DFT results

[rev-vdW-DF2] atomic oxygen adsorbed on the Ru(0001) surface at a cyclopentadienyl precoverage of 1.9 nm⁻², 1.59 nm² surface supercell: adsorbate net charge from Bader charge analysis = -0.89 e, work-function difference between the surface with and without the adsorbate = 0.02 eV, maximum harmonic vibrational wavenumber of the adsorbate = 457 cm-1
[rev-vdW-DF2] MoH2Cp2 adsorbed on Mo(110) precovered with 6.8 O per nm², 1.75 nm² surface supercell: adsorbate net charge from Bader charge analysis = -1.18 e, work-function difference between the surface with and without the adsorbate = -0.89 eV, maximum harmonic vibrational wavenumber of the adsorbate = 3174 cm-1